Computed values

compound & space group & case & functional & remark & result & experiment \\
\hline
BaSrAlTaO6 & F-43m & - & DFT (LDA) & - & V/N 12 Å³/atom & - \\
BeCa2O3 & Imm2, No. 44 & - & DFT-PBEsol & - & heat of formation -2.7 eV atom⁻¹ & - \\
TaNb2Cr2Mo & Cmmm, No. 65 & under biaxial strain of +2.4% in the (010) plane & DFT-PBEsol & - & softest optical mode frequency at q = 0 (negative if unstable) 55.76 cm⁻¹ & - \\
TaNiGa & F-43m & +1% biaxial strain in the (001) plane & PET-OMat-S (machine-learned potential) & without LO-TO splitting & top zone-centre optical mode 260 cm⁻¹ & - \\
VS2 & R-3m, No. 166 & under biaxial strain of +0.8% in the (0001) plane & HSE06+D3(BJ) & - & softest optical mode frequency at q = 0 (negative if unstable) 237.7 cm⁻¹ & - \\
Ba2FeO3 & Immm, No. 71 & - & DFT-r2SCAN & - & V/N 18 Å³/atom & - \\
Pd2Au3In3 & P-62m, No. 189 & - & DFT-HSE06 & without LO-TO splitting & top zone-centre optical mode 185 cm⁻¹ & - \\
Mn5Sn & Cmmm, No. 65 & cell parameters taken from Mn5Ge & DFT (LDA) & - & electronic DOS in a window of about ±0.2 eV centered on the Fermi energy 1.012 states/eV per atom; spin polarization near the Fermi level 8.38 %; maximum local spin moment 2.496 Bohr magnetons & - \\
BaSrZr2O6 & R3, No. 146 & - & DFT-r2SCAN & - & CBM effective mass 0.53 m0 & - \\
Zn4OTe3 & P-43m, No. 215 & under biaxial strain of +3% in the (001) plane & AM05 & - & strain energy Es 7.767 meV atom⁻¹; mean biaxial stress (tension positive) 1.842 GPa & - \\
Ag2VPO6 & C2/m, No. 12 & under biaxial strain of -2% in the (010) plane & GLLB-SC & - & calculated direct gap Eg,dir 3.092 eV & - \\
Ta2WB6 & R-3m, No. 166 & - & AM05 & - & heat of formation -0.5 eV atom⁻¹ & - \\
KCuCl2 & R-3m & -1% biaxial strain in the (0001) plane & B1WC & - & calculated direct gap Eg,dir 4.941 eV & - \\
ZrCl3Br & Pmn21, No. 31 & cell parameters taken from SnCl3Br & rVV10 & - & softest optical mode frequency at q = 0 (negative if unstable) 38.70 cm⁻¹ & - \\
AlN & R3m, No. 160 & +0.8% [0001] uniaxial strain & HSE06+BSE & - & index of refraction n at a wavelength of 589 nm accounting for electron-hole attraction 2.173 & unstrained AlN (P63mc): refractive index 2.2 \\
Al4SnSiS2 & I-4, No. 82 & - & DFT-r2SCAN & without LO-TO splitting & top zone-centre optical mode 432 cm⁻¹ & - \\
RbPbIrH6 & P3m1, No. 156 & - & PET-OMAD-S (machine-learned potential) & - & heat of formation -0.2 eV atom⁻¹ & - \\
Li2IrSb & F-43m & - & DFT-PBEsol & - & bulk elastic modulus 107 GPa & - \\
Nb5TaIr2 & P-4m2, No. 115 & - & SevenNet-l3i5 (machine-learned potential) & - & single-crystal elastic constant C44 38.40 GPa; Poisson's ratio νH in the Hill approximation 0.411; polycrystalline longitudinal elastic wave velocity vl 4.848 km s⁻¹; polycrystalline transverse sound velocity 1.886 km s⁻¹; Debye temperature from elastic constants 245.6 K & - \\
Cs3RbTe2 & P-4m2, No. 115 & under biaxial strain of +0.75% in the (001) plane & r²SCAN+D3(BJ) & - & V/N 57 Å³/atom & - \\
BaIn2 & Fd-3m & - & DFT-r2SCAN & - & heat of formation -0.6 eV atom⁻¹ & - \\
SrBi2ZrO6 & R-3 & - & MACE-MPA-0 (machine-learned potential) & - & heat of formation -2.3 eV atom⁻¹ & - \\
PtZn3 & I4/mmm & - & optB86b-vdW & - & V/N 14 Å³/atom & - \\
Zr6PtIn & Pm-3, No. 200 & - & vdW-DF-cx & - & heat of formation -0.4 eV atom⁻¹ & - \\